formula, case, theory, remark, two-body interaction energy at 0.25 Å separation [eV], two-body interaction energy at 0.3 Å separation [eV], two-body interaction energy at 0.35 Å separation [eV], two-body interaction energy at 0.4 Å separation [eV], two-body interaction energy at 0.45 Å separation [eV], two-body interaction energy at 0.5 Å separation [eV]
isolated K⁰–Y⁰ atom pair, "lowest electronic state found, relative to the separate atoms", scalar-relativistic Hartree-Fock, not checked against measurements, 8056.2, 5295.0, 3697.7, 2608.2, 1850.8, 1355.5